Calculations on the second transition state in the aqueous cleavage of the Si-O bond of SiF3-OAl(OH)2(H2O) (a cluster model of a silicate of Al) by OH⁻ (3 further explicit waters, etchant at 1 mol/L, associative path; at this point: 2 H transfers) with B3LYP-D4/C-PCM yield a Si(central)–O(leaving) bond length of 1.613 Å and an imaginary-mode frequency νi (magnitude) of 645 cm⁻¹.
With B3LYP-D4/C-PCM, we obtain for the second intermediate in the aqueous cleavage of the Si-O bond of Si(CH3)(OH)2-OSiH3 (a cluster model of a low-k organosilicate) by HF (2 further explicit waters, etchant at 1 mol/L, associative path; at this point: adduct) a Si(central)–O(leaving) bond length of 2.031 Å, a new Si–F bond length of 1.700 Å and an angle between the newly formed bond and the leaving-group bond of 174 deg.